DFT results

Calculations on RbKGaF5 (Pmmm) with DFT-PBEsol yield an arithmetic mean of the Voigt and Reuss shear moduli of 12.42 GPa, a Young's modulus (Voigt–Reuss–Hill average) of 32.03 GPa, a Poisson's ratio from the Hill-averaged bulk and shear moduli of 0.289, a polycrystalline P-wave velocity of 3.528 km/s and a polycrystalline shear wave velocity of 1.922 km/s.